## Bi₂Cu₂LaO₄S₂ (space group #12), point defect I(S), 1 in every 8 substituted
r²SCAN+D3(BJ)-ATM results
density of electronic states g(E) within roughly 0.4 eV on either side of the Fermi level: 0.273 states/eV per atom